ScAl3O6 in R3
functional: PBEsol
remark: doubtful
orientationally averaged effective hole mass (harmonic average): 1.017 m_0